DFT results

Q: What does SevenNet-0 (machine-learned potential) give for S3 Se3 Sn8 Te2 (Pm) (remark: doubtful: it includes the strain energy of another functional's geometry)?
A: The formation energy per atom is -0.39 eV atom⁻¹.

Q: What does WC give for Zr2AsN2 (I4/mmm) (at 2 GPa)?
A: The near-Fermi-level density of states (DOS, window half-width ≈ 0.2 eV) is 0.261 states/eV per atom.

Task: estimate the PBE+D3(BJ) result for Al1 B5 N3 Sb3 (C2).
Answer: CBM effective mass 0.56 m_0

Task: estimate the LDA result for ScInN2 (P-3m1).
Answer: CBM effective mass 0.37 m_0

Q: What does r2SCAN give for ZrGeSiO6 (P2) (on the lattice of TiGeSiO6)?
A: The avg. NN distance rNN is 1.664 angstrom and the mean bond length between the Zr site and its 4 nearest neighbours is 1.921 angstrom.

Q: What does HSE06@PBE give for Ge1 O6 Si2 (C222)?
A: The computed smallest valence-to-conduction band gap at the same k-point is 6.463 eV.

Task: estimate the PBE result for Mo3Cr3C4 (Amm2).
Answer: atomic volume 9.9 Å^3/atom

Q: What does PBE0@PBE give for S1 Te1 Zn2 (P-4m2)?
A: The computed band gap Eg is 2.46 eV.
When ZnS0.5Te0.5 (alloy) is measured, the band gap is 2.36 eV.